Computed values

HgGe2SnS4 (Cmmm) / PET-MAD-S 1.6 (machine-learned potential) / formation energy: -0.21 eV per atom